First-principles data

CH3O adsorbed on Ru/Si-terminated CsCl-type RuSi(110) | RPBE//rev-vdW-DF2 (remark: the same calculation in rev-vdW-DF2 missed its lab check) | formation energy (against CH4(g), H2O(g) and H2(g)): 1.17 eV
hexagonal BN, Bi_B defect, under the most favourable growth conditions for the dopant, Δμ_Bi = 0 eV and Δμ_B = -1.77 eV relative to the elemental phases | r2SCAN+rVV10 with HSE06 band edges (remark: not converged with the cell's size; the defect may not keep this charge in a larger cell; an unsure finite-size correction; not checked against measurements) | formation energy with Fermi level at valence band top (charge +2): 6.18 eV
amorphous In-Ga-Zn oxide (In:Ga:Zn = 2:1:1), O atom (neighbours Ga at 1.86 Å (which has 3 O), Zn at 2.02 Å (4 O), In at 2.20 Å (6 O), Zn at 2.37 Å (6 O); 3.02 Å from the defect) at an O vacancy (charge +1; the missing O was bonded to 1 Ga and 2 Zn; nearest metals Ga at 1.8 Å, Zn at 2.0 Å, Zn at 2.8 Å, Zn at 3.0 Å and Zn at 3.3 Å) | LAK on r2SCAN geometries (remark: a learned potential made the glass; this form is never the stable one in HSE06) | net s spin on the atom (in its PAW sphere): 0.005 electrons | net p spin on the atom (in its PAW sphere): 0.061 electrons
bixbyite In2O3 (space group Ia-3), Ca migration by the interstitial mechanism, path: the lowest for long-range travel, charge +2 | HSE06 hybrid DFT (remark: not checked against measurements) | lowest principal value of the saddle's elastic dipole less the ground state's orientation average (positive if it expands the crystal): -2.5 eV | middle principal value of the saddle's elastic dipole less the ground state's orientation average (positive if it expands the crystal): 7.0 eV | highest principal value of the saddle's elastic dipole less the ground state's orientation average (positive if it expands the crystal): 15.7 eV